Simulation summary

When the reaction Mo(C6H6)* + H2 → MoH(C6H6·H)* on a-Al2O3 (7.2 OH nm⁻²) with adsorbed Mo(C6H6) formed from Mo(C6H6)2 by release of C6H6 (supercell area 1.11 nm², p_gas = 10 Pa) is calculated with transition-state theory on HSE06-D3(BJ)//r²SCAN+rVV10 (remark: not checked against measurements; a lower path may exist; one patch of a glass that a learned potential made; the precursor's own reaction is doubtful; the slab has a lower form; with estimated vibrations), the log10 k_fwd (k_fwd in s⁻¹, adsorbed reactant) at 250 °C is 2.6. We ran transition-state theory on optB88-vdW//r²SCAN+rVV10 on the reaction [C5H14NSi]* + Hf(MeCp)2Me(OMe) → Me* + [C5H14NSi]Hf(MeCp)2(OMe)* (Hf(MeCp)2Me(OMe) = methoxo(methyl)bis(methylcyclopentadienyl)hafnium) at a full inhibitor layer of (dimethylamino)trimethylsilane (bound by SiMe3(NMe2) → SiC5H14N* + ½ H2; 2.0 per nm²) on clean tungsten (110) surface (supercell area 1.48 nm², p_gas = 10 Pa) (remark: not checked against measurements; from a constrained structure, not a true saddle; with estimated vibrations) and found that its log10 k_fwd (k_fwd in s⁻¹, adsorbed reactant) at 250 °C is -10.4. When the reaction F* + RuO4 → RuO4F* (bound by one of its O in the place of that F) on a-SiO2 (F coverage: 4.1 nm⁻²) (supercell area 1.45 nm², p_gas = 10 Pa) is calculated with transition-state theory on rev-vdW-DF2//r²SCAN+rVV10 (remark: this method missed its lab check on sticking probabilities; one patch of a glass that a learned potential made; the saddle may be that of another motion; the slab has a lower form; with estimated vibrations), the log10 k_fwd (k_fwd in s⁻¹, adsorbed reactant) at 250 °C is -3.5. We ran transition-state theory on HSE06-D3(BJ)//r²SCAN+rVV10 on the reaction [C2H3O2]* + Ti(NMe2)4 → NMe2* + [C2H3O2]Ti(NMe2)3 (Ti(NMe2)4 = tetrakis(dimethylamido)titanium) at a full inhibitor layer of acetic acid (bound by AcOH + NH2* → C2H3O2* + NH3; 4.3 per nm²) on non-crystalline Si3N4 with 4.3 surface NH2 and 4.3 surface NH per square nanometer (supercell area 1.16 nm², p_gas = 10 Pa) (remark: not checked against measurements; its edge-sharing tetrahedra may be unusually reactive; one patch of a glass that a learned potential made; the slab has a lower form; with estimated vibrations) and found that its log10 k_fwd (k_fwd in s⁻¹, adsorbed reactant) at 250 °C is -19.0. We ran transition-state theory on ωB97M-V//r²SCAN+rVV10 on the reaction O-H* + Ru(tmm)(CO)3 → O-Ru(CO)3(tmm·H)* (Ru(tmm)(CO)3 = tricarbonyl(trimethylenemethane)ruthenium) at a full inhibitor layer of butylphosphonic acid (bound by BuPO3H2 + OH* → PC4H10O3* + H2O; 4.5 per nm²), less one molecule per cell, on hydroxylated m-ZrO2(-111) surface (4.5 bridging OH/nm²) (supercell area 1.33 nm², p_gas = 10 Pa) (remark: not checked against measurements; a higher saddle may lie on the way; from a constrained structure, not a true saddle; the reference layer relaxed to a lower form; the true top may be higher; with estimated vibrations) and found that its log10 k_fwd (k_fwd in s⁻¹, adsorbed reactant) at 250 °C is -18.9. When the reaction O-[C6H11]* + Hf(NMe2)4 → O-Hf(NMe2)3* + [C6H11]NMe2 (Hf(NMe2)4 = tetrakis(dimethylamido)hafnium) at a full inhibitor layer of 3-hexyne (bound by hexyne + H* → C6H11*; 2.5 per nm²), less one molecule per cell, on a-HfO2 slab with 6.7 surface OH per nm² (supercell area 1.19 nm², p_gas = 10 Pa) is calculated with transition-state theory on optB88-vdW//r²SCAN+rVV10 (remark: not checked against measurements; an unconfirmed saddle; one patch of a glass that a learned potential made; with estimated vibrations), the log10 k_fwd (k_fwd in s⁻¹, adsorbed reactant) at 250 °C is -3.7. When the reaction [C2H3O2]* + Ru(EtCp)(dmpd) → dmpd* + [C2H3O2]Ru(EtCp)* (Ru(EtCp)(dmpd) = (2,4-dimethylpentadienyl)(ethylcyclopentadienyl)ruthenium) at a full inhibitor layer of acetic acid (bound by AcOH → C2H3O2* + ½ H2; 7.6 per nm²) on bare Ru(0001) (1.57 nm² cell, gas at 10 Pa) is calculated with transition-state theory on optB88-vdW//r²SCAN+rVV10 (remark: not checked against measurements; a surface atom is drawn up, over an unknown barrier; from a constrained structure, not a true saddle; its electronic state is in doubt; with estimated vibrations), the log10 k_fwd (k_fwd in s⁻¹, adsorbed reactant) at 250 °C is -62.1. When the reaction Si-H* + SiMe3(NMe2) → Si-NMe2* + SiHMe3 (SiMe3(NMe2) = (dimethylamino)trimethylsilane) on 4H-SiC(0001) surface with each outermost Si atom capped by a single H (supercell area 0.98 nm², p_gas = 10 Pa) is calculated with transition-state theory on ωB97M-V//r²SCAN+rVV10 (remark: r2SCAN+rVV10 missed its lab check on sticking probabilities; on the hexagonally stacked one of this polytype's two terraces; with estimated vibrations), the log10 k_fwd (k_fwd in s⁻¹, adsorbed reactant) at 250 °C is -23.2. When the reaction [C5H6O2]H* + MoO2Cl2 → [C5H6O2]MoOCl2(OH)* at a full inhibitor layer of acetylacetone (enol) (bound by Hacac → C5H7O2* + ½ H2; 2.4 per nm²) on clean platinum (111) surface (supercell area 1.67 nm², p_gas = 10 Pa) is calculated with transition-state theory on rev-vdW-DF2//r²SCAN+rVV10 (remark: not checked against measurements; with estimated vibrations), the log10 k_fwd (k_fwd in s⁻¹, adsorbed reactant) at 400 °C is 8.0. We ran transition-state theory on optB88-vdW//r²SCAN+rVV10 on the reaction O-[C4H12NSi]* + MoO2Cl2 → O-MoOCl2(O[C4H12NSi])* at a full inhibitor layer of bis(dimethylamino)dimethylsilane (bound by SiMe2(NMe2)2 + H* → SiC4H12N* + C2H7N; 2.0 per nm²) on amorphous TiO2 with 4.1 OH per nm² (1.46 nm² cell, gas at 10 Pa) (remark: not checked against measurements; one patch of a glass that a learned potential made; with estimated vibrations) and found that its log10 k_fwd (k_fwd in s⁻¹, adsorbed reactant) at 400 °C is 4.2. We ran transition-state theory on optB88-vdW//r²SCAN+rVV10 on the reaction HfCp2Me2 → C12H15Hf* + H* (by C-H scission, with the H going to the surface's N; HfCp2Me2 = bis(cyclopentadienyl)dimethylhafnium) on clean TiN(100) (supercell area 1.16 nm², p_gas = 10 Pa) (remark: r2SCAN+rVV10 missed its lab check on sticking probabilities; with estimated vibrations) and found that its log10 k_fwd (k_fwd in s⁻¹, adsorbed reactant) at 250 °C is 2.8. We ran transition-state theory on optB88-vdW//r²SCAN+rVV10 on the reaction Mo(PhEt)2 → Mo(PhEt)* + PhEt* (Mo(PhEt)2 = bis(ethylbenzene)molybdenum) at a full inhibitor layer of butanethiol (bound by BuSH → C4H9S* + ½ H2; 5.9 per nm²), less one molecule per cell, on clean molybdenum (110) surface (supercell area 1.54 nm², p_gas = 10 Pa) (remark: not checked against measurements; from a constrained structure, not a true saddle; the inhibitors move aside, over an unknown barrier; with estimated vibrations) and found that its log10 k_fwd (k_fwd in s⁻¹, adsorbed reactant) at 250 °C is -70.0. We ran transition-state theory on optB88-vdW//r²SCAN+rVV10 on the reaction O-[C5H13O2Si]* + Ru(EtCp)2 → O-Ru(EtCp)* + [C5H13O2Si]EtCp (Ru(EtCp)2 = bis(ethylcyclopentadienyl)ruthenium) at a full inhibitor layer of trimethoxy(propyl)silane (bound by Si(nPr)(OMe)3 + H* → SiC5H13O2* + CH4O; 1.6 per nm²), less one molecule per cell, on a-Ta2O5 slab with 4.7 surface OH per nm² (supercell area 1.27 nm², p_gas = 10 Pa) (remark: not checked against measurements; from a constrained structure, not a true saddle; one patch of a glass that a learned potential made; the slab has a lower form; with estimated vibrations) and found that its log10 k_fwd (k_fwd in s⁻¹, adsorbed reactant) at 250 °C is -39.2.